| formula | symmetry | system | theory | result |
|---|---|---|---|---|
| Mg2Cd3Se3Te2 | No. 160 | -1.2% uniaxial strain parallel to [0001] | r2SCAN | lowest zone-centre optic mode frequency (negative when imaginary) 22.65 1/cm |
| InAlSb2 | No. 160 | under biaxial strain of +0.75% in the (0001) plane | B3PW91 | computed minimum vertical band gap 1.306 eV |